Calculations on hydrogen interstitial (H_i) in amorphous In-Hf oxide with In:Hf = 5:1 (number of atoms: 155, sample index: 5) with DFT (r2SCAN) (remark: a learned potential made the glass; not checked against measurements) yield an E_mean over all O sites − E_min (lowest found), charge state +1 of 0.70 eV and an energy standard deviation across all O sites, charge +1 of 0.37 eV.